Calculated properties

formula	space group	system	theory	result
barium tungstate	C2/c	germanium atom occupying a tungsten lattice site (Ge_{W}), 1 out of 4	r²SCAN	theoretical widest gap near the Fermi level 4.146 eV; theoretical gap between filled and empty levels 0.672 eV
Zn2Ni4Y2La	C2/m	-	AM05	density of states within about 0.4 eV of the Fermi level 0.709 states/eV per atom